DFT results

BiCuLi2 (space group #63) was studied in PET-MAD-S 1.6 (machine-learned potential), where its bulk modulus K equals 30 GPa.